Q: What does vdW-DF-cx give for a sheet of InRhBr6 (C2) (1 layer)?
A: The conduction band minimum below the vacuum level is 4.70 eV.

Q: What does r2SCAN+D3(BJ) give for the (010) surface plane of scandium orthoniobate (C2/c) (10.5 Å film) (remark: doubtful: the cells may differ in a second way, such as a distortion that only some of them made, so their differences needn't come from the stated change)?
A: The conduction band minimum below the vacuum level is 3.14 eV.

Task: estimate the GGA-PBEsol result for the (110) surface plane of LaNb2O6 (C2/m) (7.3 Å film).
Answer: conduction band minimum below the vacuum level 3.40 eV

Task: estimate the r²SCAN result for the (10-10) surface plane of β-strontium carbodiimide (6.8 Å film).
Answer: conduction band minimum below the vacuum level 2.84 eV

Q: What does r2SCAN+rVV10 give for the (110) surface plane of β-RbCrCl3 (12.0 Å film) (remark: not the ground state)?
A: The conduction band minimum below the vacuum level is 2.78 eV.

Q: What does PBEsol+SOC give for the (001) surface of CsVSe2 (C2/c) (5.3 Å film)?
A: The conduction band minimum below the vacuum level is 3.51 eV.

Task: estimate the HSE result for a Sb-for-Bi substitution (site 1 of 2) in a sheet of ordered Sn0.5Ge0.5Bi2Te4 (25% Sb).
Answer: conduction band minimum below the vacuum level 4.17 eV

Q: What does HSE give for the (11-20) surface plane of MgTiN2 (R-3m) (4.5 Å film)?
A: The conduction band minimum below the vacuum level is 3.28 eV.